DFT results

Formula	Space group	Case	Method	Remark	Result
HgMg2S2Te	P3m1	-	B3PW91	-	theoretical band gap 1.34 eV
Y2SbTe	P4/mmm	-	r²SCAN	-	formation energy -1.53 eV/atom
Pb3Sn3SSe5	P3m1	In substituting for Sn (In_{Sn}) (site 2 of 3), site fraction 1/12	r²SCAN	-	lattice constant a 4.285 Å; lattice constant c 21.07 Å; mean distance from the doped site to its 6 nearest neighbours 3.065 Å; change in volume per atom -0.866 %
VTe2H	R3m	freestanding sheet, 2 ML	r²SCAN	-	electron affinity 4.08 eV
Sr2CaMgCu4P4	C2/m	-	GGA-PBEsol	doubtful: it relaxed to a cell whose proportions differ from the given one's by over 8%	density of states within about 0.4 eV of the Fermi level 0.142 states/eV per atom; highest zone-centre vibration of the computed cell 344.6 cm⁻¹; energy of mixing from SrCaCu2P2 and SrMgCu2P2 in the P-3m1 structure 16.24 meV/atom
Hf4TiSSe9	-	neutral Hf vacancy defect (Vac_{Hf}) (site 1 of 4) in a sheet, 30-atom simulation cell	r²SCAN	doubtful: the moment doesn't fit the electron count, so bands are partly filled on this k-mesh	net spin moment of the cell 0.667 μB; largest spin moment on one atom 0.457 μB
Au4Cu5Zn(010) surface	C2/m	3.9-Å-thick slab	GAM	-	density of states within about 0.2 eV of the Fermi level 0.369 states/eV per atom
Cr6Rh5Pt	Immm	-	PET-OMat-S (machine-learned potential)	without LO-TO splitting	highest zone-center phonon frequency 256 cm-1
silicon(IV) oxide	-	(10-11) slab, ≈14 Å thick, O → S substitution at the outermost O sites	HSE	-	theoretical band gap 2.38 eV
Sr2CuGe2O7	P-421m	(100) surface, 8.3 Å film	r²SCAN	-	mean distance to the nearest neighbour 1.848 Å; distance between the film's outermost nuclei 6.854 Å; shortest distance between two atoms 1.676 Å
MgPdGa	-	(10-10) slab, thickness ≈ 8 Å, indices referred to the ordered cell, Al substituted for the outermost Ga	MS0	-	work function 4.26 eV
HRhS2	-	freestanding sheet	HSE	-	theoretical widest gap near the Fermi level 1.699 eV; theoretical gap between filled and empty levels 1.699 eV
Ca2Y4Au4ZnAgIn6	Imm2	-	GGA-PBEsol	-	bulk modulus 73 GPa
Mn2Fe2Co(010) surface	Fmmm	5.9-Å-thick slab	r²SCAN	-	net magnetic moment 3.10 μB/atom
LaYBC2	I4mm	(100) surface, 11.2 Å film	LDA	-	theoretical band gap 0.00 eV
cubic dimagnesium germanide(110) surface	-	13.5-Å-thick slab	r²SCAN	-	electron affinity 3.33 eV
CaMg4Rh	Pmma	neutral Mg vacancy defect (Vac_{Mg}) (5-fold site), 24-atom simulation cell	HISS	-	density of states within about 0.4 eV of the Fermi level 0.415 states/eV per atom
Ti4InSiC2	P-6m2	-	r²SCAN	-	lattice constant a 3.095 Å; lattice constant c 13.44 Å
Ba4InO	-	(001) slab, thickness ≈ 9 Å, indices referred to the ordered cell, Ca substituted for the outermost Ba	GGA-PBEsol	-	mean distance to the nearest neighbour 2.553 Å; height between the outermost atoms 6.037 Å; distance from a replaced site to the nearest atom of the rest of the film 2.171 Å
HfV6P4	P-6m2	neutral P vacancy defect (Va_{P}) (6-fold site), 33-atom supercell, referenced to the pure elements	PET-OMat-S (machine-learned potential)	-	formation energy 3.62 eV
MgCd3Zn2S6	P31m	-	vdW-DF-cx	-	mean electron effective mass 0.16 m_e
La2RuZn3	R-3m	-	r²SCAN	-	lattice constant a 5.416 Å; lattice constant c 14.03 Å
Cr2Al	P-3m1	(10-10) surface, 14.1 Å film	HISS	-	work function 3.95 eV
Pt2Ni12Si7	P-6	neutral Si vacancy defect (Vac_{Si}) (site 1 of 3), 42-atom simulation cell	r²SCAN	-	mean outward shift of the defect site's first shell of neighbours -0.007 Å; largest shift of a host atom 0.154 Å
ordered MgSe0.5Te0.5	P4/mmm	-	GGA-PBEsol	-	theoretical band gap 0.72 eV
NbNi7	P-6m2	Cu substituting for Ni (Cu_{Ni}) (site 3 of 3), site fraction 1/21	GGA-PBEsol	-	density of states within about 0.4 eV of the Fermi level 1.286 states/eV per atom
Fe4NiGa2	R-3m	-	r²SCAN	-	density of states within about 0.4 eV of the Fermi level 0.552 states/eV per atom; spin polarisation near the Fermi level -29.99 %; largest spin moment on one atom 2.675 μB
NbMo3Se6Te2	P3m1	neutral Se interstitial, 36-atom cell, from the pure elements	rev-vdW-DF2	doubtful: it includes the strain energy of another functional's geometry	formation energy 1.35 eV
Hf3TiC2N2	C2/m	-	r²SCAN	-	density of states within about 0.4 eV of the Fermi level 0.252 states/eV per atom
Sr2Ag(001) surface	C2/m	22.5-Å-thick slab	r²SCAN	-	work function 2.57 eV
Rh2CuSi	P4/mmm	Ga substituting for Si (Ga_{Si}), site fraction 1/8	PET-OMAD-S (machine-learned potential)	-	substitution energy 0.79 eV
RhPt3Sb8	R-3	neutral Sb vacancy defect (Vac_{Sb}) (next to 3 Pt and 1 Sb), 24-atom simulation cell	OFR2	-	density of states within about 0.4 eV of the Fermi level 0.409 states/eV per atom